Computed values

According to PBE, NbTaSe2Te2 in P-6m2 (remark: doubtful: it includes the strain energy of another functional's geometry) has an energy of formation of -0.54 eV per atom.
According to MACE-MPA-0 (machine-learned potential), Al3InO6 in Cm has an energy of formation of -2.74 eV per atom.
At the TPSS level, Cd3S2Se in Imm2 (remark: doubtful: it includes the strain energy of another functional's geometry) shows an energy of formation of -0.60 eV per atom.
At the r2SCAN level, Hf3ZrMo2N6 in R3 shows an energy of formation of -1.15 eV per atom.
In experiments on AlP (F-43m), the formation enthalpy is -166.5 kJ/mol (single crystal, 298 K). At the PBEsol level, 2H-AlP shows an energy of formation of -0.57 eV per atom.
At the PBEsol level, ReSTe in F-43m shows an energy of formation of -0.44 eV per atom.
According to SevenNet-l3i5 (machine-learned potential), YSc4In3N8 in Pm has an energy of formation of -1.06 eV per atom.
At the PBE level, VMnO4 in P2_1/c shows an energy of formation of -2.04 eV per atom.